According to PBE, fcc elemental iron (remark: not the ground state) has a density of states at the Fermi level of 1.400 states/eV per atom, a mean Fermi velocity ⟨v$_F$⟩ of 3.849 10⁵ m/s, a near-E$_F$ spin polarization of 15.27 %, a G$_{VRH}$ of 141.9 GPa, an E$_{VRH}$ of 348.8 GPa and a C$_{11}$ of 341.4 GPa. Experiment gives it a Young's modulus of 120 GPa (austenite (fcc), 1185 K, dynamic technique) and a C11 of 154 GPa (γ (fcc), single crystal, 1428 K, adiabatic, approximate). Experiment gives Fe (Im-3m) a shear modulus of 81.4 GPa (polycrystal, 293 K, soft).
At the revPBE level, MoSiC$_2$ (P6$_3$mc, hexagonal) (external pressure of 6 GPa) shows a density of states at the Fermi level of 0.321 states/eV per atom.